Simulation summary

Formula & Space group & Case & Theory & Remark & Result \\
\hline
AlN & - & Hg substitutional on Al, charge 0, spin 1/2, about C3v symmetry, nucleus: Al with 4 N at 1.89 to 1.90 Å, 2.78 Å from the atom with the most spin & r2SCAN on HSE06 geometries & - & aluminum-27 nuclear quadrupole coupling eQV_zz/h 1.60 MHz; net spin within the atom's Voronoi cell -0.002 electrons \\
HF-induced splitting of TaO(OH)₂-OTaO(OH)₂ (Ta₂O₅ model cluster) at its Ta–O bond under aqueous conditions & - & microsolvated by 2 extra waters, 1 mol/L etchant, metal binds the entering ligand first & ωB97M-V/SMD//B3LYP-D4 & this method missed its lab check; the vibrations don't confirm a saddle; the metal has fewer neighbors than in many solids, so may react far more easily than its film; the metal may hold too few waters; ωB97M-V's barriers on metals are below measured ones; forms with a further bridge, which can be much lower, were left out & ΔG‡ at 25 °C (maximum rise in G from the reactants or any prior minimum) 67.0 kJ mol⁻¹; log10 of the per-bond transition state theory rate in s⁻¹ at 25 °C in 1 M etchant 1.1 \\
the aqueous cleavage of the Si-N bond of Si(NH2)F2-N(SiH3)2 (a cluster model of silicon nitride) by OH⁻ with N(CH3)4⁺ & - & 3 further explicit waters, etchant at 1 mol/L, its parts already together, associative path & ωB97M-V/C-PCM//B3LYP-D4 & this method missed its lab check & TS4 Gibbs energy ΔG referenced to the separate reactants at 25 °C (Si–N bond rupture) -1.9 kJ mol⁻¹; relative free energy of the product complex (PC) at 25 °C, with the sum of the isolated reactants set to zero -77.3 kJ mol⁻¹ \\
wurtzite GaN & P63mc & Li on Ga's site next to O on N's site, charge +1, spin 1, about C1 symmetry, nucleus: Ga with 4 N at 1.93 to 1.95 Å, 1.95 Å from the atom with the most spin, the highest in isotropic coupling's size of 3 such & r2SCAN on HSE06 geometries & - & ⁶⁹Ga nuclear quadrupole coupling eQV_zz/h 11.1 MHz; net spin within the atom's Voronoi cell -0.005 electrons \\
wurtzite GaN with Ca on 8.33% of the cation sites and Hf on 8.33% of the cation sites & - & (0001) film at +2% biaxial strain, one quasi-random Ga40Ca4Hf4N48 cell, uniform polarization reversal through the layered hexagonal structure & HSE06 on r2SCAN+rVV10 geometries & - & theoretical band gap Eg (at the transition state) 2.53 eV \\
amorphous Ga₂O₃ (a-Ga₂O₃) & - & O atom (neighbours Ga at 1.83 Å (which has 4 O), Ga at 1.85 Å (4 O), Ga at 2.01 Å (5 O)), melt-quench model no. 8, without defects, 1 eV smearing, energy calibration from the experimental ZnO peak position & r2SCAN with a full core hole & not checked against measurements; a learned potential made the glass & O K-edge σ_abs at peak 1 of 3 1.47 Mb; X-ray absorption cross-section σ at the 2nd of 3 O K-edge peaks 0.96 Mb; peak absorption cross section σ_peak at the oxygen K edge (3rd peak out of 3) 0.62 Mb \\
cubic C & Fd3̄m, #227 & substitutional As dopant neighboring a substitutional Be dopant, charge 0, spin 1/2, about C3v symmetry, nucleus: Be with 3 C at 1.62 Å and 1 As at 1.89 Å, part of the defect, 1.89 Å from the atom with the most spin & PBEsol on HSE06 geometries & - & ⁹Be Fermi contact parameter -53.0 MHz; axial hyperfine constant (A∥ − a_iso)/2 of the ⁹Be nucleus -1.36 MHz; quadrupole interaction constant eQV_zz/h for ⁹Be 2.08 MHz; net spin within the atom's Voronoi cell 0.125 electrons \\
rhombohedral Bi₂Te₃ & R3̄m, #166 & Ca substitutional on Bi, optimal growth conditions for doping, Ca at -3.83 eV and Bi at -0.67 eV on a chemical-potential scale where the pure elements are 0 & r2SCAN+rVV10 with HSE06 band edges + a hydrogenic model with r2SCAN's band mass & not checked against measurements & ΔEf(q = 0) with the Fermi energy at the VBM 0.76 eV \\
reaction Ir(MeCp)(cod)* → Ir(MeCp)* + cod* on Ir(211) precovered with 7.7 CO per nm² & - & 1.82 nm² cell, cod: 1,5-cyclooctadiene & r2SCAN+rVV10//rev-vdW-DF2 & the same calculation in rev-vdW-DF2 missed its lab check on clean surfaces' barriers; a lower path may have been missed; DFT didn't follow the whole path & activation energy from the adsorbed reactant 1.29 eV; transition-state energy referenced to the vapor-phase reactant -0.57 eV \\
cubic In₃AlAs₄ & P4̄3m, #215 & Pt interstitial, atomically ordered alloy, each species in equilibrium with its pure elemental phase & HSE & a lower state may be missing; a hybrid suits this metal reservoir poorly; not checked against measurements & formation energy with the Fermi level at midgap 1.04 eV; thermodynamically stable charge state at EF = E_VBM + Eg/2 0.00 e; ΔEf(q = +1) with the Fermi energy at the VBM 0.73 eV; ΔEf(q = 0) with the Fermi energy at the VBM 1.04 eV \\
In(CH₃O)(CH₃)₂···CH₃OH precursor complex on the gas-phase protolysis pathway to In(CH₃O)₂(CH₃) + CH₄ & - & multiplicity: singlet & ωB97X-D3(BJ) & - & r(H–C) for the bond made in the reaction 3.63 angstrom; H-C Mayer bond order (bond formed by the reaction) 0.00 \\
non-crystalline In-Zn oxide of metal composition In:Zn = 1:5 & - & O atom (bonded to 1 In and 3 Zn; to 2 In and 2 Zn without the defect; 3.31 Å from the defect) at an O vacancy (charge 0; the missing O was bonded to 1 In and 3 Zn; nearest metals Zn at 1.7 Å, Zn at 1.9 Å, Zn at 2.0 Å, In at 2.6 Å and Zn at 3.1 Å) & r²SCAN & not checked against measurements; a learned potential made the glass; it may ionize in a larger cell; with the core hole its sign may differ & initial-state O 1s core-level binding energy shift relative to the O average in the defect-free film -0.70 eV; initial-state contribution to the O 1s binding energy shift, referenced to the same atom with no defect present -0.29 eV \\
bare Al(111) & - & Co atom (in C11H10Co2O5; bonded to 4 C, and to 3 Al of the surface) of the adsorbed product of the step CCTBA → CO* + C11H10Co2O5* (CCTBA dissociates at its Co-C bond), coverage 0.91 per nm² & r2SCAN ΔSCF on r2SCAN+rVV10 geometries & its lab check passed, but had no case like this; its calibration, in a metal, may not carry over; the product may have lower forms; less sure for a transition metal in a compound & BE(Co 2p3/2) relative to the Fermi edge with single-line experimental calibration 779.73 eV \\
shorted metal-ferroelectric-metal structure of Pca2_1 ZrO₂(111) with Ru(0001) as top and bottom electrodes & - & 6 cation planes thick, hcp Ru strained to fit the film, abrupt single-domain model, polarization counted from cubic fluorite, with 1/2 O removed for each outermost cation at its top interface, polarized toward the top interface & RPBE on r2SCAN+rVV10 geometries & not checked against measurements; includes any change in the interface's reconstruction & O extraction energy from the stoichiometric interface (μO from O₂ at 0 K, no correction applied) 3.02 eV per O removed \\
monoclinic HfO2 & P21/c & Nb on Hf's site next to a vacancy of O, charge -3, spin 1, on the O site with 3 Hf at a mean 2.08 Å, about C1 symmetry & DD-PBE0 on HSE06 geometries & the ground state is unsure & total spin population on the Hf atoms 0.20 electrons; total spin population on the Nb atoms 1.48 electrons; total spin population on the O atoms 0.32 electrons \\
non-crystalline Ga-Zn oxide of metal composition Ga:Zn = 1:1 & - & Ga atom (bonded to 4 O; 3.56 Å from the defect) at an O vacancy holding two H (charge +2; as one H on metal and a hydroxyl; the missing O was bonded to 2 Ga and 1 Zn; nearest metals Ga at 1.9 Å, Ga at 1.9 Å, Ga at 3.5 Å, Zn at 3.8 Å and Ga at 3.8 Å) & HSE06 on r2SCAN geometries & such values missed their lab check; a learned potential made the glass; includes a lasting rearrangement of the glass & ⁷¹Ga C_Q -14.3 MHz \\
O vacancy in the interface region of SiO₂ on Si(001), model 3 & - & 2.0 Å into the amorphous SiO2 from interface 1, total charge 0, reaction: Si-Si + H2O → Si-OH + H-Si & r2SCAN+rVV10 & one path at one site in one model; not checked against measurements & Ea (forward) 1.04 eV; Ea,rev 2.16 eV; energy of reaction (final minus initial state) -1.12 eV \\
layered hexagonal (held flat) ZnO with Li on 4.17% of the cation sites and Y on 4.17% of the cation sites & - & stress-free, one quasi-random Zn44Li2Y2O48 cell & HSE06 on r2SCAN+rVV10 geometries & not checked against measurements & ΔE relative to wurtzite 106.5 meV per formula unit \\
AlBrI₃ adsorbed on Al-terminated D023-ZrAl₃(110) & - & - & rev-vdW-DF2 & this method missed its lab check; some starts fell apart, so it may be short-lived & formation energy taking Al(s), HBr(g), HI(g) and H₂(g) as the reference states -6.00 eV \\
non-crystalline In-Zn oxide of metal composition In:Zn = 1:2 & - & Zn atom (bonded to 4 O; 2.85 Å from the defect) at an O vacancy (charge +2; the missing O was bonded to 3 Zn; nearest metals Zn at 2.1 Å, Zn at 2.2 Å, Zn at 2.8 Å, Zn at 2.8 Å and Zn at 3.2 Å) & HSE06 on r2SCAN geometries & such values missed their lab check; a learned potential made the glass; the sign means little, as η is near 1 & nuclear quadrupole coupling constant C_Q of ⁶⁷Zn -21.8 MHz \\
gas-phase oxidative addition Rh(hfac)(CO) + HCl -> RhH(hfac)Cl(CO) (hfac = hexafluoroacetylacetonate) & - & hfac: hexafluoroacetylacetonate & ωB97X-D3(BJ) & - & entropy change at 298 K and 1 bar from the separated reactants to the singlet activated complex of step 2 of 2 -146.2 J/(mol K); ZPE correction to the TS enthalpy relative to the isolated reactants (singlet surface, step 2 of 2) 1.3 kJ mol⁻¹ \\
Cr at the Cu/TiN coincidence phase boundary with (111) planes facing each other and Ti-terminated TiN & - & 1 solute per 0.66 nm², 4:3 surface unit cell match, twist angle 30°, TiN strain -2.4% and -2.4% & GGA-PBEsol & the same calculation in r2SCAN missed its lab check; an idealized interface, with no sites tried inside the TiN; the conductor would break within itself first & Rice-Wang embrittlement energy per solute atom, signed negative for embrittlers and positive for cohesion enhancers, solute ending up on the TiN fracture surface 0.48 eV \\
orthorhombic HfSi₂ & Cmcm, #63 & isolated 3.16 nm thick (010) slab, 21 atomic layers thick, Si surface and Hf subsurface layers 2.10 Å apart on each side before relaxation, [001] transport at 300 K, resolved by projection onto atom-centered spheres & r²SCAN & - & proportion of the total ballistic conductance G_bal in atomic plane 1 from the top (a plane of silicon) 11.3 %; proportion of the total ballistic conductance G_bal in atomic plane 2 from the top (a plane of hafnium) 10.5 %; proportion of the total ballistic conductance G_bal in atomic plane 3 from the top (a plane of silicon) 1.8 %; proportion of the total ballistic conductance G_bal in atomic plane 4 from the top (a plane of silicon) 1.5 %; proportion of the total ballistic conductance G_bal in atomic plane 5 from the top (a plane of hafnium) 6.1 %; proportion of the total ballistic conductance G_bal in atomic plane 6 from the top (a plane of silicon) 2.3 % \\
the reaction 20 Mo(s) + MoCp2Cl2(g) → MoCl2(s) + 10 Mo2C(s) + 5 H2(g) & - & - & RPBE//rev-vdW-DF2 & this method missed its lab check, putting depositions too far uphill & ΔE_rxn (electronic) -4.58 eV; free energy of reaction, ΔGr, at 200 °C and a partial pressure of 1 bar for each gas -7.94 eV; free energy of reaction, ΔGr, at 300 °C and a partial pressure of 1 bar for each gas -8.35 eV; free energy of reaction, ΔGr, at 400 °C and a partial pressure of 1 bar for each gas -8.80 eV \\